First-principles data

Ag<sub>2</sub>HgSiS<sub>4</sub> in I-42m | DFT-r2SCAN | enthalpy of formation -0.4 eV/atom
ordered Si<sub>0.5</sub>Ge<sub>0.5</sub> in R3, neutral germanium antisite on the silicon site (GeSi) (next to 4 Ge), supercell of 32 atoms, under germanium-rich conditions | DFT-HSE06 (remark: doubtful: it includes the strain energy of another functional's geometry) | defect formation energy 0.4 eV
LiAuP<sub>2</sub> in Cc, neutral lithium antisite on the phosphorus site (LiP) (5-fold site), 32-atom supercell, referenced to the pure elements | DFT-r2SCAN (remark: doubtful: it includes the strain energy of another functional's geometry) | defect formation energy 1.3 eV
Sc<sub>6</sub>TeS<sub>4</sub> in C2/m | PET-OMat-S (machine-learned potential) | Debye temperature Θ<sub>D</sub> from the average sound velocity 393.9 K
PtSnNb2S8 in Pm, sheet, 2 layers | rVV10 | electron work function 5.9 eV
BaCoSi2, (100) film, about 10 Å thick (on the ordered crystal's own axes), with La for the outermost Ba | DFT-r2SCAN | DOS near E<sub>F</sub> (about ±0.2 eV) 0.774 states/eV per atom
Ti<sub>4</sub>IrCu in P4/mmm, (110) surface, 8.5 Å thick film | DFT (LDA) (remark: doubtful: it includes the strain energy of another functional's geometry) | surface energy per unit area 2.5 J/m2
InGa<sub>3</sub>PAs<sub>3</sub> in P1, (010) surface, 8.1 Å thick film | HSEsol | computed band-gap energy 1.7 eV
Sc4Ir2Zn in C2/m | DFT-r2SCAN | lattice constant a 7.941 Å | unit cell dimension b 4.595 Å | cell parameter along the c axis 7.780 Å | density 7.835 g/cc | avg. NN distance r<sub>NN</sub> 2.739 Å | mean nearest-neighbour (NN) distance of zinc for a coordination number of 14 2.990 Å
Cs<sub>2</sub>MoF<sub>6</sub> in P-3m1, potassium on the cesium site (KCs), substitution level 1/6 | revPBE0 (remark: doubtful: the cells may differ in a second way, such as a distortion that only some of them made, so their differences needn't come from the stated change) | computed widest gap in the density of states around E<sub>F</sub> 3.826 eV | computed ε(lowest unoccupied) − ε(highest occupied) 3.221 eV
Ag2GeS3 in Cc, (010) surface, 12.1 Å film | DFT-PBEsol | electron affinity 4.8 eV
titanium phosphide in I4<sub>1</sub>md | DFT-HSE06 | computed band-gap energy 0.0 eV